Simulation summary

* H$_{2}$S on NH$_{2}$-functionalized α-cristobalite SiO$_{2}$(101) (4.9 NH$_{2}$ per nm²), coverage 0.61 per nm², intact: r2SCAN+rVV10 (remark: not checked against measurements; the surface is metastable, as it has a lower form) E$_{ads}$ (negative for stable adsorption) -0.46 eV